DFT results

rev-vdW-DF2 run on hydroxylated monoclinic HfO2(-111) slab carrying 2.3 bridging and 2.3 terminal OH groups per square nanometer, band of the bend of OH bonded to two Hf (the lower in wavenumber of 2 such; 2 modes per cell) at the reacting site after the step O-H* + MoF6 → O-MoF5* + HF, cell covering 1.3 square nanometres (remark: such values missed their lab check in r2SCAN+rVV10; other bonds also changed, which the equation doesn't show; the product may have lower forms) finished: intensity-weighted average harmonic wavenumber = 852 cm^-1
rev-vdW-DF2 run on otherwise uncovered (001) face of silicon in its 2×1 reconstruction, band of the bend of SiH bonded to two Si and Sn (the higher in wavenumber of 2 such; one mode per cell) at the reacting site before the step H* + H* → H2(g) (at the two atoms of one dimer (Si-H and Sn-H)), cell covering 2.4 square nanometres finished: harmonic frequency = 600 cm^-1
r2SCAN+rVV10 run on SiO2(101) (α-cristobalite, 4.9 single silanols/nm²), band of the bend of OH bonded to Si (mixed with the Si-O stretch of OH bonded to Si; motion of the slab's own bonds; the 2nd highest in wavenumber of 3 such; one mode per cell) at the reacting site after the step Hf-O-H* + ZnEt2 → Hf-O-ZnEt* + C2H6 (earlier: HfCl4 binds at O-H and loses Cl as HCl, then H2O replaces the grafted group's Cl with OH, releasing HCl (three times)), cell covering 1.6 square nanometres (remark: such values missed their lab check in r2SCAN+rVV10; the product may have lower forms) finished: harmonic frequency = 1000 cm^-1
r2SCAN+rVV10 run on β-Si3N4(0001) with 6.0 NH2 and 6.0 NH per nm², gain peak (mostly the antisymmetric C-H stretch of CH3 bonded to C) in the infrared difference spectrum (after less before, reacting groups only, field normal to the surface, 20 cm-1 line width) of the step N-H* + Ru(EtCp)(dmpd) → N-Ru(EtCp)* + Hdmpd (dmpd = 2,4-dimethylpentadienyl), 1.5 nm² cell (remark: such values missed their lab check in r2SCAN+rVV10; the product may have lower forms) finished: harmonic frequency = 3100 cm^-1